Computed values

Within PBEsol, the band of the twist of CH2 bonded to two C (the higher in wavenumber of 2 such; one mode per cell) at the reacting site after the step O-H* + Ir(MeCp)(chd) → O-Ir(chd)* + MeCpH (chd = 1,3-cyclohexadiene) on α-cristobalite SiO2(101) with 4.9 single silanols per nm² (1.6 nm² cell) (remark: such values missed their lab check in r2SCAN+rVV10; the product may have lower forms) is found to have a harmonic frequency of 1205 cm⁻¹.
Within HSE06 at r2SCAN's lattice, a Ge atom occupying an Y lattice site paired with interstitial O in cubic yttrium oxide [Ia-3] (charge +2, C1 symmetry, local vibrational mode: the only one found about its light atoms, mainly a stretch of O-O) (remark: its lab check passed, but had no case like this) is found to have a harmonic vibrational frequency of 978 cm⁻¹.